splitting of CH3OH* into CH3* and OH* on the (110) face of molybdenum with preadsorbed chlorine at 8.9 × 10¹⁴ cm⁻², 1.12 nm² cell by RPBE//rev-vdW-DF2 (remark: the layer rearranges into a higher form than its reference, and a lower one may exist) → reverse barrier height, E_b,rev, from products at infinite separation on the surface 1.46 eV, transition-state energy relative to the gas-phase reactant 2.43 eV
the reaction OH* → H* + O* on Si-terminated Mo3Si(110) precovered with 17.7 Si per nm², 1.35 nm² cell by r²SCAN+rVV10//rev-vdW-DF2 (remark: the same calculation in rev-vdW-DF2 missed its lab check on clean surfaces' barriers; the surface itself rearranges; the layer rearranges into a lower form than its reference; the search may have missed a lower arrangement of the layer; the barrier may be too low, as DFT didn't follow the whole path) → reverse barrier height, E_b,rev, from products at infinite separation on the surface 1.83 eV
CH3CH2I* dissociation to C2H5* and I* on the Ir(111) surface at a Cp precoverage of 1.9 nm⁻², 1.61 nm² cell by RPBE//rev-vdW-DF2 (remark: the layer has a lower arrangement that the search missed; further bonds break past the saddle) → reverse barrier height, E_b,rev, from products at infinite separation on the surface 1.40 eV
the reaction Si2H6* → SiH3SiH2* + H* on Si-terminated PtSi(011) (axes b < a < c) precovered with 6.3 Cl per nm², 1.58 nm² cell by rev-vdW-DF2 (remark: this method missed its lab check on clean surfaces' barriers; the surface itself rearranges) → reverse barrier height, E_b,rev, from products at infinite separation on the surface 0.34 eV
reaction SiH3Cl* → SiH2Cl* + H* on Ru/Si-terminated CsCl-type RuSi(110) with 6.2 CO per nm² preadsorbed, 0.97 nm² cell by optB88-vdW//rev-vdW-DF2 (remark: the same calculation in rev-vdW-DF2 missed its lab check on clean surfaces' barriers) → reverse barrier height, E_b,rev, from products at infinite separation on the surface 0.95 eV, transition-state energy relative to the gas-phase reactant -0.26 eV, TS energy shift, covered minus clean surface, gas-referenced 0.91 eV
Si2H6(ad) → SiH3SiH2(ad) + H(ad) on Co/Si-terminated CoSi(100) precovered with CH2CHCH2 at 3.4 × 10¹⁴ cm⁻², 1.17 nm² cell by optB88-vdW//rev-vdW-DF2 (remark: the same calculation in rev-vdW-DF2 missed its lab check on clean surfaces' barriers; the layer rearranges into a higher form than its reference, and a lower one may exist) → reverse barrier height, E_b,rev, from products at infinite separation on the surface 0.04 eV, transition-state energy relative to the gas-phase reactant -1.38 eV, TS energy shift, covered minus clean surface, gas-referenced 0.45 eV
reaction CO* → C* + O* on Al-terminated RuAl(100) precovered with 11.2 CO per nm², 1.07 nm² cell by rev-vdW-DF2 (remark: this method missed its lab check on clean surfaces' barriers; an adsorbed state may be short-lived; the layer rearranges into a higher form than its reference, and a lower one may exist; the surface itself rearranges) → reverse barrier height, E_b,rev, from products at infinite separation on the surface 1.45 eV
the reaction AlH(CH3)2* → AlH(CH3)* + CH3* on Al/Sc-terminated Al3Sc(111) precovered with 2.5 (MeCp) per nm², 2.03 nm² cell by optB88-vdW//rev-vdW-DF2 (remark: the same calculation in rev-vdW-DF2 missed its lab check on clean surfaces' barriers; the surface itself rearranges; may include a further rebuilding of the surface) → reverse barrier height, E_b,rev, from products at infinite separation on the surface 0.70 eV, transition-state energy relative to the gas-phase reactant -0.72 eV
SiHCl3* dissociation to SiHCl2* + Cl* over Si-precovered, Si-terminated NbSi2(10-12) (13.7 adatoms/nm²), 1.53 nm² cell by rev-vdW-DF2 (remark: this method missed its lab check on clean surfaces' barriers; the surface itself rearranges; the layer has a lower arrangement that the search missed) → reverse barrier height, E_b,rev, from products at infinite separation on the surface 1.80 eV
the reaction AlH(CH3)2* → Al(CH3)2* + H* on Al-terminated Al3Ti(110) precovered with 15.0 F per nm², 1.4 nm² cell by r²SCAN+rVV10//rev-vdW-DF2 (remark: the same calculation in rev-vdW-DF2 missed its lab check on clean surfaces' barriers; the surface itself rearranges; the layer has a lower arrangement that the search missed; the saddle has no imaginary mode on a rigid slab; may include a further rebuilding of the surface) → reverse barrier height, E_b,rev, from products at infinite separation on the surface 1.75 eV
the reaction SiH4* + Br* → SiH3* + HBr* on Si-terminated tetragonal MoSi2(112) precovered with 6.5 Br per nm², 1.24 nm² cell by rev-vdW-DF2 (remark: this method missed its lab check on clean surfaces' barriers; the surface itself rearranges; the layer rearranges into a higher form than its reference, and a lower one may exist; the layer has a lower arrangement that the search missed) → reverse barrier height, E_b,rev, from products at infinite separation on the surface 1.12 eV
the reaction CH3CCCCH2* → CH3CC* + CH2C* on Al/Rh-terminated RhAl(110) precovered with 4.9 AlCl per nm², 1.01 nm² cell by r²SCAN+rVV10//rev-vdW-DF2 (remark: the same calculation in rev-vdW-DF2 missed its lab check on clean surfaces' barriers) → reverse barrier height, E_b,rev, from products at infinite separation on the surface 1.24 eV, TS energy shift, covered minus clean surface, gas-referenced 0.78 eV
transfer of one hydrogen atom from AlH(CH3)2* to the surface, leaving Al(CH3)2*, on Al/Ni-terminated NiAl(110) with Ni preadsorbed at an areal density of 22.4 nm⁻², 0.94 nm² cell by rev-vdW-DF2 (remark: this method missed its lab check on clean surfaces' barriers; an adsorbed state may be short-lived) → reverse barrier height, E_b,rev, from products at infinite separation on the surface 0.36 eV
H elimination from adsorbed Si2H6 to adsorbed SiH3SiH2 on Si-terminated CoSi2(111) carrying 2.7 Cp/nm², 1.49 nm² cell by r²SCAN+rVV10//rev-vdW-DF2 (remark: the same calculation in rev-vdW-DF2 missed its lab check on clean surfaces' barriers; the layer rearranges into a higher form than its reference, and a lower one may exist; the barrier may be far too high, as the path may not begin at the reactant's lowest pose; the search may have missed a lower arrangement of the layer; DFT didn't follow the whole path) → reverse barrier height, E_b,rev, from products at infinite separation on the surface 1.64 eV
decomposition of surface-bound SiCl4 to surface-bound SiCl3 and Cl on Si-terminated IrSi(011) (b < a < c) bearing an P precoverage of 10.2 per nm², 1.57 nm² cell by optB88-vdW//rev-vdW-DF2 (remark: the same calculation in rev-vdW-DF2 missed its lab check on clean surfaces' barriers; the surface itself rearranges; the layer rearranges into a higher form than its reference, and a lower one may exist; an adsorbed state may be short-lived; DFT didn't follow the whole path) → reverse barrier height, E_b,rev, from products at infinite separation on the surface 0.53 eV
splitting of surface-bound HI into hydrogen and iodine adatoms on the (111) face of rhodium already carrying 9.9 CO per square nanometer, 1.01 nm² cell by rev-vdW-DF2 (remark: this method missed its lab check on clean surfaces' barriers) → reverse barrier height, E_b,rev, from products at infinite separation on the surface 1.57 eV